At the r²SCAN level, In2HfO5 (indium hafnium oxide) [P2_1/c] shows an E_form of -2.47 eV atom⁻¹.
At the r²SCAN level, Ti4C (titanium carbide) [P2_1/m] shows a magnetic moment of 0.00 μ_B/atom.
According to r2SCAN+rVV10, YAu4P2F [P1] has an E_form of -0.99 eV atom⁻¹.
At the r²SCAN level, MnPdPt2 intermetallic [P4/mmm] shows a crystal density of 15.38 g/cc, a signed distance to the hull of all other phases (positive above) of -1 meV atom⁻¹, an E_coh per atom of 5.14 eV atom⁻¹ and a DOS at EF of 0.79 per eV per atom.